DFT results

- Si(110) surface with all other sites capped by H, loss peak (mostly the Si-H stretch of SiH bonded to three Si) in the infrared difference spectrum (after less before, reacting groups only, field normal to the surface, 20 cm-1 line width) of the step SiH2Cl2(g) → SiH2Cl* + Cl* (at two bonded surface atoms (bare Ge and bare Ge)), A_cell = 1.3 nm²: r²SCAN+rVV10 (remark: the product may have lower forms) harmonic vibrational wavenumber ν̃ 2140 1/cm
- clean Mo(110) surface, N atom (bonded to H, N and C, and to Mo of the surface) of intact adsorbed 1,2,4-triazole, coverage 0.89 × 10¹⁴ cm⁻²: r²SCAN ΔSCF on r²SCAN+rVV10 geometries (remark: its lab check passed, but had no case like this) N 1s binding energy (referenced to the Fermi level, calibrated to one measured line) 400.46 eV
- [Ru(NH2OH)(OH)(H2O)4]⁺ in aqueous solution, octahedral, singlet, ligand bound by 1 amine N, protonated at O on N; ligand, in any protonation state: hydroxylamine: B3LYP-D4/C-PCM with no outer waters highest ν_harm 3813 1/cm
- adsorbed H2S on the Si0.5Ge0.5(100)-2×1 surface with singly Cl-terminated dimers (one Cl per dimer atom), non-dissociative adsorption, θ = 0.82 nm⁻²: HSE06-D3//r²SCAN+rVV10 (remark: not checked against measurements; one random arrangement of the alloy) energy of adsorption, negative when adsorption is favorable -0.19 eV
- clean Sc2O3(111) surface of the bixbyite phase, reaction Sc(acac)2* + Hacac(g) → Sc(acac)3* + H* (on O) at a top Sc atom (originally bonded to 5 O), A = 1.67 nm² per surface cell: rev-vdW-DF2//r²SCAN+rVV10 (remark: not checked against measurements; a state may be metastable; the last uptake includes an O atom's return to its site) ligand-uptake reaction energy -0.64 eV
- single gas-phase pair of neutral B and Sc atoms, energies in the center-of-mass system, collision at zero impact parameter, lowest state found: scalar-relativistic ωB97M-V (remark: not checked against measurements) minimum interatomic separation R_min in a collision at 1000 eV 0.3045 Å, minimum interatomic separation R_min in a collision at 3000 eV 0.1793 Å
- cubic TiN (space group Fm-3m), free-standing 0.64 nm thick (100) film, 3-layer slab at 300 K, current in the [011] direction, from site projections within atomic spheres: r2SCAN fraction of the ballistic conductance carried by layer 1 from the top (Ti/N) 30.3 %, fraction of the ballistic conductance carried by layer 2 from the top (Ti/N) 39.3 %
- polar orthorhombic HfO2 (space group 29) with cation-site Co at 3.12% and compensating O vacancies on 1.56% of the O sublattice, zero stress, single Hf31CoO63 SQS, homogeneous polarization switching via the tetragonal phase: r²SCAN+rVV10 average volume per cation in the transition-state structure 33.10 Å^3, calculated energy band gap (at the transition state) 2.3 eV
- bare rutile SnO2(110), surface O atom (bonded to 3 Sn; 1.3 Å below the surface's top heavy atom; one of 12 alike): r²SCAN ΔSCF on r²SCAN+rVV10 geometries (remark: its lab check passed, but had no case like this) O 1s core-electron binding energy (CEBE) relative to vacuum after calibration to a single measured line 537.41 eV, O 1s BE shift from the substrate signal 0.47 eV, O 1s core-level shift excluding final-state screening, relative to the same line of the substrate 0.48 eV, final-state relaxation term in BE(O 1s) − BE(substrate O 1s) -0.01 eV
- the gas-phase dissociative ionization e⁻ + CH3I → CH2I⁺ + H + 2 e⁻: CCSD(T)//ωB97X-D3(BJ) thermodynamic threshold energy at 0 K 12.53 eV
- reaction 1/2 [Cu(Me-amd)]2(g) + [AlCl3]2(g) + 5/2 H2(g) → CuAl2(s) + CH3CHNCH3(g) + HCN(g) + 6 HCl(g), Me-amd: N,N'-dimethylacetamidinate: ωB97M(2) with measured sublimation enthalpies and rev-vdW-DF2's formation energy of the solid (remark: the same calculation in ωB97M-V missed its lab check) ΔH_298K for the reaction 8.39 eV
- the reaction CH2NH2* → CH2* + NH2* on Mo/N-terminated β-Mo2N(001): harmonic transition-state theory on optB88-vdW//rev-vdW-DF2 (remark: the same calculation in rev-vdW-DF2 missed its lab check on barriers; the program warned about an electronic state) log10 k_fwd (s⁻¹) at 200 °C 1.7, log10 k_fwd (s⁻¹) at 300 °C 3.7, log10 k_fwd (s⁻¹) at 400 °C 5.1, lg(k_rev/s⁻¹) at 300 °C, site-normalised, unit coverages -2.0
- Cd_i in amorphous SiO2, charge state q = 0, lowest-energy site per supercell, averaged over supercells: r2SCAN (remark: this method missed its lab check; a learned potential made the glass) nearest-neighbour distance from Cd 3.40 Å
- dissociation of adsorbed Si2Cl6 into 2 adsorbed SiCl3 on the Si-terminated TaSi2(10-12) surface: rev-vdW-DF2 (remark: not checked against measurements) reaction energy at infinite separation of the adsorbed species -1.31 eV
- Ru (space group P63/mmc), free-standing 1.76 nm thick (11-20) film, 13 atomic layers: RPBE on rescaled r²SCAN geometries (remark: this method missed its lab check on elements' work functions) Φ 4.22 eV
- amorphous multicomponent oxide with In, Ga and Zn cations in a mole ratio of 1:3:2, Ga atom (bonded to 5 O; 3.57 Å from the defect) at interstitial H (charge -1; as H on metal; nearest metals Zn at 1.6 Å, Ga at 2.2 Å, Zn at 2.7 Å, Ga at 2.9 Å and In at 3.0 Å): r2SCAN (remark: such values missed their lab check; a learned potential made the glass; usually not the lowest form at this charge) ⁷¹Ga quadrupolar coupling constant C_Q 15.2 MHz, asymmetry parameter of the nuclear quadrupole interaction 0.16
- O_i in a-In-Ga-Zn-O (In:Ga:Zn = 4:2:3), at a site where it rests at charge 0 as a peroxide ion, with O bonded to Ga at 1.96 Å, Zn at 2.07 Å, and O bonded to Zn at 2.19 Å, In at 2.29 Å, In at 2.37 Å, Fermi level at the conduction band minimum, against ½O2: DD-PBE0 (remark: a learned potential made the glass; not checked against measurements, and a related check on crystals missed; one site in one model) E_f (q = 0) 0.77 eV, E_f (q = -2) -0.83 eV
- the reaction CNH* → NH* + C* on Si-terminated PtSi(011) (axes b < a < c): RPBE//rev-vdW-DF2 (remark: the surface itself rearranges) energy barrier for the surface reaction from the adsorbed initial state 2.51 eV
- interstitial F in amorphous In-Ga-Zn oxide (In:Ga:Zn = 2:1:3), Fermi level at the conduction band minimum, against ½F2: HSE06 (relaxed in HSE06) (remark: a learned potential made the glass; not checked against measurements) site-to-site variation (standard deviation) of ΔHf for the defect with charge -1 0.22 eV
- Rh(211) with adsorbed cyclo-C(CH2CH3)CH2CH2CH2CH: r²SCAN+rVV10//rev-vdW-DF2 (remark: the same calculation in rev-vdW-DF2 missed its lab check; the slab's lower magnetic state isn't used) Ead (negative = bound) -2.39 eV, formation energy with CH4(g) and H2(g) as reference states 4.26 eV
- amorphous In-Ga-Zn oxide (In:Ga:Zn = 4:1:1), O atom (bonded to 4 In at 2.15 to 2.39 Å), defect-free, quenched sample 4: LAK on r²SCAN geometries (remark: such values missed their lab check; a learned potential made the glass) C_Q(¹⁷O) 2.58 MHz
- tetragonal V3P (space group P42/n): optB88-vdW//rev-vdW-DF2 (remark: not checked against measurements) ΔHf (from solid V and black phosphorus) -0.6 eV per atom
- cubic Al (space group Fm-3m), Pd on a lattice site: r²SCAN + defect scattering theory dρ_0/dc (c → 0) 2.48 μΩ cm per at.%
- interstitial O in amorphous In-Zn oxide (In:Zn = 1:1), at a site where it rests at charge 0 as a peroxide ion, with O bonded to Zn at 2.12 Å, In at 2.19 Å, and O bonded to In at 2.25 Å, In at 2.34 Å, In at 2.55 Å, Fermi level at the conduction band minimum, against ½O2: HISS (remark: a learned potential made the glass; not checked against measurements, and a related check on crystals missed; a single hole may be bound too weakly; one site in one model; includes a lasting rearrangement of the glass) E_f (q = -1) 0.46 eV
- the gas-phase reaction Ti(C5Me5)(OH)3 → Ti(C5Me5)(OH)2 + OH: a collision-limit estimate on ωB97M(2)//PBE0-D3(BJ) (remark: not checked against measurements) log10 of the upper-bound first-order rate constant (s⁻¹) in the high-pressure limit at 200 °C -27.1, log10 of the upper-bound first-order rate constant (s⁻¹) in the high-pressure limit at 300 °C -19.1, log10 of the upper-bound first-order rate constant (s⁻¹) in the high-pressure limit at 400 °C -13.5
- CH3N adsorbed on the Ir (111) facet: optB88-vdW//rev-vdW-DF2 (remark: the same calculation in rev-vdW-DF2 missed its lab check) ΔE_form with CH4, NH3 and H2 gases as the energy reference 0.34 eV
- bare monoclinic HfO2(-111), surface Hf atom (bonded to 6 O, and to N of the adsorbate; 1.1 Å below the adsorbate-free surface's top heavy atom) beside intact adsorbed NH3, coverage 0.76 per nm²: r²SCAN+rVV10 distance from Hf to its nearest bonded O neighbour 2.08 Å, longest Hf–O bond length 2.30 Å, Hf–N(ads) bond length 2.34 Å
- gaseous NbF5(CO), name: carbonylpentafluoroniobium: ωB97M-V//ωB97X-D3(BJ) weight of F-centered 2p orbitals in the vertical-ionization hole orbital 90 %, weight of C-centered 2s orbitals in the vertical-ionization hole orbital 6 %, rms radius of the hole orbital for vertical ionization 2.0 Å
- 4H-SiC (space group P63mc), interstitial Ag, net spin 0 μB at charge +1 and 1 μB at charge 0: r2SCAN (remark: one charge is never the lowest (negative U); one vibration describes it poorly; such values missed their lab check) electron–phonon coupling strength (Huang–Rhys factor) in charge state +1, from the geometry of charge state 0 27, energy of the effective phonon mode at charge +1, 1D configuration coordinate for the +1/0 transition 26 meV, energy of the effective phonon mode at charge 0, 1D configuration coordinate for the +1/0 transition 21 meV, emission bandwidth at 0 K for hole capture by a center of charge 0 0.28 eV
- [Ni(C5H7O2)(H2O)4]⁺ in aqueous solution, octahedral, triplet, ligand bound by 2 carbonyl O; ligand, in any protonation state: acetylacetonate: ωB97M-V/SMD//B3LYP-D4 with no outer waters Wiberg bond order from Ni to the ligand's carbonyl O 0.22, lowest Wiberg index between nickel and an aqua ligand 0.14, greatest Ni–Ow Wiberg index among the water ligands 0.15
- the reaction SiCl* + H* → HCl* + Si* on Si-terminated C49-TiSi2(021) (axes a < c < b): r²SCAN+rVV10//rev-vdW-DF2 (remark: the same calculation in rev-vdW-DF2 missed its lab check) activation energy relative to the separately adsorbed reactants 1.95 eV
- cubic IrAl (space group Pm-3m), Si on Ir's site at the antiphase boundary on (110), fault vector 1/2[1-11], slid laterally off the ideal configuration: r2SCAN net atomic charge of Si from Bader analysis, site nearest the fault plane -0.64 e, distance between silicon and its closest atom, for Si on the site nearest the fault plane 2.455 Å, net atomic charge of Si from Bader analysis, far from the fault -0.84 e, distance between Si and its closest neighboring atom, far from the fault 2.62 Å, relaxation volume far from the fault 2.2 Å^3